DFT results

Compound	Space group	Case	Method	Remark	Result
AlN	P63mc, No. 186	cleavage along a (10-10) plane doped with Cd at Al sites, wurtzite structure, 1.62 Cd per nm² or 1 per 4 primitive cells of the plane, neutral cell, cut between atomic planes 1.79 Å apart, with Al and N outermost on both sides	HSE06 on r2SCAN geometries	not checked against measurements; may depend on the slab's thickness	change in relaxed ideal work of fracture per Cd atom (energy at the new surface minus that in the bulk, negative if embrittling) -2.21 eV; relative change in relaxed work of separation with respect to the pure crystal -12.2 %; energy per unit cross-sectional area to cleave into two relaxed surfaces 4.10 J/m²
Ir	Fm-3m, No. 225	cleavage along a (111) plane doped with Cd at Ir sites, 3.91 Cd per nm² or 1 per 4 primitive cells of the plane, neutral cell, cut between atomic planes 2.22 Å apart	r2SCAN+rVV10 on r2SCAN geometries	the same calculation in r2SCAN missed its lab check	change in relaxed ideal work of fracture per Cd atom (energy at the new surface minus that in the bulk, negative if embrittling) -1.52 eV; relative change in relaxed work of separation with respect to the pure crystal -16.1 %
Rh	Fm-3m, No. 225	cleavage along a (111) plane doped with Cd at Rh sites, 4.0 Cd per nm² or 1 per 4 primitive cells of the plane, neutral cell, cut between atomic planes 2.19 Å apart	DFT-r2SCAN	this method missed its lab check; r2SCAN probably overstates the clean faces' magnetism	change in relaxed ideal work of fracture per Cd atom (energy at the new surface minus that in the bulk, negative if embrittling) -1.18 eV; relative change in relaxed work of separation with respect to the pure crystal -16.7 %